DFT results

At the r²SCAN level, an O atom (bonded to 2 In and 1 Zn; 3.57 Å from the defect) at interstitial H (charge -1; as a hydroxyl; nearest metals Zn at 2.6 Å, In at 2.6 Å, In at 2.9 Å, In at 2.9 Å and In at 3.0 Å) in amorphous In-Ga-Zn oxide (In:Ga:Zn = 2:1:2) (remark: not checked against measurements; a learned potential made the glass; it may ionize in a larger cell; metals trap two of the electrons, and in HSE06 such forms are almost never as stable as charge +1; without the cell's charged background, about 0.2 eV higher per unit of positive charge; with the core hole its sign may differ) shows an initial-state O 1s binding-energy shift (relative to its element's mean in the defect-free film) of -0.48 eV and an initial-state O 1s binding-energy shift (relative to the same atom without the defect) of -0.10 eV.
At the optB88-vdW on rev-vdW-DF2 geometries level, an ordered monolayer of the carboxylic acid C5H10O2 (R-COOH → RCOO* + ½ H2, R = butyl) on bare Pt(111) (remark: this kind of calculation missed its lab check) shows a packing density with the lowest energy per molecule (out of 3.75, 4.28 and 5) of 4.28 molecules/nm².
According to transition-state theory on r²SCAN+rVV10, a lone Ge ad-atom on Cu(111) (remark: this method missed its lab check on barriers; only a scale, as the barrier is under 3 kT) has a rate per path of hopping in the easiest direction (25 °C) of 1.4e+11 s⁻¹, a rate per path of hopping in the easiest direction (100 °C) of 2.3e+11 s⁻¹, a rate per path of hopping in the easiest direction (250 °C) of 4.2e+11 s⁻¹ and a rate per path of hopping in the easiest direction (400 °C) of 5.9e+11 s⁻¹.
At the one-shot HSE06 on r²SCAN+rVV10 orbitals and geometries level, a free-standing (001) film of 6 cation layers cut from monoclinic (P21/c) ZrO2 (2×1 cell, bare, doped with 1 Al for Zr and 1 interstitial H per 54 Å² cell, dopants in the second cation layer) (remark: not checked against measurements; the k-mesh can miss a band edge) shows an ionisation energy (face near the dopants) of 8.75 eV, an ionisation energy (far face) of 8.86 eV, an electron affinity (face near the dopants) of 3.19 eV, an electron affinity (far face) of 3.31 eV and a calculated band gap (counting any surface states) of 5.55 eV.
At the r²SCAN level, a Ga vacancy near the interface of Al$_2$O$_3$ on In$_{0.5}$Ga$_{0.5}$As(001) with As surface termination (8.4 Å toward the In$_{0.5}$Ga$_{0.5}$As interior from interface 2, at the lower, As-terminated (001) face of In$_{0.5}$Ga$_{0.5}$As against Al$_2$O$_3$, 4 As neighbour shell) (remark: one site in one model; the same calculation in HSE06 missed its lab check) shows an effective correlation energy U (charge -2) of 0.38 eV.
At the r²SCAN level, Al3Sc in Pm-3m (L12 structure, in hydrostatic tension) (remark: past the first instability in r2SCAN) shows a hydrostatic tensile stress (at 12% mean linear strain) of 15.2 GPa, a hydrostatic tensile stress (at 14% mean linear strain) of 15.5 GPa, a hydrostatic tensile stress (at 16% mean linear strain) of 15.5 GPa, a hydrostatic tensile stress (at 18% mean linear strain) of 15.3 GPa and a hydrostatic tensile stress (at 20% mean linear strain) of 14.9 GPa.
According to LAK on r²SCAN geometries, a Ga atom (bonded to 4 O at 1.85 to 1.86 Å) in a-GaZnO (Ga:Zn = 5:1) (quenched sample no. 7, free of defects) (remark: such values missed their lab check; a learned potential made the glass) has a quadrupole coupling C_Q of ⁷¹Ga of -9.3 MHz.
According to rev-vdW-DF2, the band of the rock of SnH3 bonded to Ge (2 modes per cell) at the reacting site after the step SnH4(g) → SnH3* + H* (at the two atoms of one dimer (bare Ge and bare Ge)) on otherwise H-passivated Si(001)-(2×1) surface (2.4 nm² supercell) (remark: not checked against measurements; the product may have lower forms) has an infrared intensity (per cell, field normal to the surface) of 2.3 km/mol.
According to transition-state theory with Eckart tunneling on PW6B95-D3(BJ)//ωB97X-D3(BJ), the gas-phase silylation Pt(MeCp)(CH3)3 + Si2Cl6 → Pt(SiCl3)(MeCp)(CH3)2 + SiCl3CH3 (remark: not checked against measurements; part of the path wasn't followed, so the barrier may be higher; a far lower saddle may exist) has a log10 of the rate constant in cm³ molecule⁻¹ s⁻¹ (100 °C, high-pressure limit) of -43.5, a log10 of the rate constant in cm³ molecule⁻¹ s⁻¹ (200 °C, high-pressure limit) of -37.9, a log10 of the rate constant in cm³ molecule⁻¹ s⁻¹ (300 °C, high-pressure limit) of -34.2 and a log10 of the rate constant in cm³ molecule⁻¹ s⁻¹ (400 °C, high-pressure limit) of -31.5.
According to r²SCAN+rVV10 on rev-vdW-DF2 geometries, an ordered monolayer of the amine C6H7N (R-NH2 → RNH2*, R = phenyl) on bare tetragonal SrTiO3(001), TiO2-ended (remark: not checked against measurements; a small difference, which magnifies errors) has a reaction energy per added molecule (on going from 2.20 to 3.30 per nm², negative if favourable) of -1.5 eV.
At the rev-vdW-DF2 level, one scandium atom incorporated on the aluminum sublattice of RhAl at 2.2 Å below the Al/Rh-terminated (110) face (remark: this method missed its lab check on pure metals) shows a substitution energy (Sc taken from solid Sc, Al returned to solid Al) of 0.09 eV and a segregation energy (from the like site 4.3 Å deep, negative if this site is favored) of 0.00 eV.
According to DD-PBE0, V_O in a-In-Ta-O (In:Ta = 5:1) (remark: a learned potential made the glass; not checked against measurements; single trapped electrons weren't searched, and may be lower in hybrids; at some sites another trap is over 1 eV lower) has a standard deviation over sites of the transition level (+2/0, with both charges kept at one site) of 0.36 eV.